Computed values

With DFT-r2SCAN, we obtain for Ti$_{12}$Cr$_3$CuC$_{14}$ in I4/m (no spin) an average volume per atom of 10 Å³/atom.
Calculations on NdZnAsO in R-3m with DFT-r2SCAN yield an average volume per atom of 19 Å³/atom.
With DFT-r2SCAN, we obtain for ordered Sc$_{0.2}$Al$_{0.8}$N in R3m an average volume per atom of 11 Å³/atom.
With r2SCAN+D4, we obtain for Sb$_9$Te in R-3m an average volume per atom of 30 Å³/atom.
Calculations on BaLa$_2$O$_4$ in P2$_1$/m with DFT-r2SCAN yield an average volume per atom of 21 Å³/atom.
Calculations on Sr$_3$BeO$_4$ in R-3c with DFT-r2SCAN yield an average volume per atom of 15 Å³/atom.
With r2SCAN-L, we obtain for Ru2NbGe in I4/mmm an average volume per atom of 15 Å³/atom.
Calculations on MgNi$_2$H$_3$ in Cmce with DFT-r2SCAN yield an average volume per atom of 8 Å³/atom.
With r2SCAN+rVV10, we obtain for ScHfAsP in P63/mmc an average volume per atom of 19 Å³/atom.
Calculations on ScPt$_2$In$_2$ in Pmmn with DFT-r2SCAN yield an average volume per atom of 20 Å³/atom.
Calculations on RbHf7Nb2N10 in R-3m with DFT-r2SCAN yield an average volume per atom of 12 Å³/atom.
With DFT-r2SCAN, we obtain for Mn$_8$CoNiPt$_6$ in Cmmm an average volume per atom of 14 Å³/atom.
Calculations on chalcopyrite CdSiSb$_2$ with DFT-r2SCAN yield an average volume per atom of 30 Å³/atom.
Calculations on MgBe$_3$Te$_4$ in I-42m with DFT-r2SCAN yield an average volume per atom of 25 Å³/atom.
Calculations on CaPdInPb in Cmc21 with DFT-r2SCAN yield an average volume per atom of 24 Å³/atom.
Calculations on NiAuZn in P4mm with r2SCAN+rVV10 yield an average volume per atom of 13 Å³/atom.
With DFT-r2SCAN, we obtain for TmTa$_2$Pt$_{15}$Sn$_2$ in P4/mmm an average volume per atom of 16 Å³/atom.
Calculations on Ta$_{11}$SeS$_4$ in C2/m (no spin) with r2SCAN+rVV10 yield an average volume per atom of 17 Å³/atom.
With DFT-r2SCAN, we obtain for Hf$_2$GaSnB$_2$ in Imm2 an average volume per atom of 16 Å³/atom.
With r2SCAN+U, we obtain for Li4Mn9O20 in P-1 an average volume per atom of 10 Å³/atom.
With DFT-r2SCAN, we obtain for BaPdSnS4 in I4/mcm an average volume per atom of 27 Å³/atom.
With DFT-r2SCAN, we obtain for HfZrS3 in C2/m an average volume per atom of 20 Å³/atom.
Calculations on Mn$_4$FeSb$_4$ in C2/m with DFT-r2SCAN yield an average volume per atom of 21 Å³/atom.
Calculations on Li$_3$Ga$_4$AsTe$_6$ in R3 with DFT-r2SCAN yield an average volume per atom of 28 Å³/atom.